{"compound": "Ga5Ba (11-20)", "space_group": "P6/mmm, hexagonal", "system": "thickness t = 9.1 Å", "method": "BEEF-vdW", "work function φ [eV]": 3.39}
{"compound": "Ru2GdB2 (010)", "space_group": "Fddd, orthorhombic", "system": "thickness t = 8.9 Å", "method": "PBEsol", "work function φ [eV]": 4.18}
{"compound": "Al6Fe5Mn", "space_group": "Cmmm, orthorhombic", "method": "PBEsol", "bulk modulus K [GPa]": 182}
{"compound": "ScSiTe3", "space_group": "P-31m, trigonal", "method": "rev-vdW-DF2", "ΔH_f [eV per atom]": -0.67}
{"compound": "RhLaBa2 (100)", "space_group": "P4/nmm, tetragonal", "system": "thickness t = 10.2 Å", "method": "r2SCAN+rVV10", "work function φ [eV]": 2.45}
{"compound": "Ga8NP7", "space_group": "R3, rhombohedral", "system": "Ga_P[0] defect (site 3 of 3), 32 atoms per supercell, pure elements as reference", "method": "LDA", "remark": "doubtful: it includes the strain energy of another functional's geometry", "formation energy E_f [eV]": 1.09}
{"compound": "TiSnS4", "space_group": "C2/m", "method": "rev-vdW-DF2", "theoretical E_gap [eV]": 0.00}
{"compound": "CuPtLa2Ge4 (010)", "space_group": "Amm2, orthorhombic", "system": "thickness t = 8.7 Å", "method": "PBEsol", "work function φ [eV]": 3.82}